Cd2OS in C222 by HSE06 hybrid DFT => net magnetization 0.0 Bohr magnetons per atom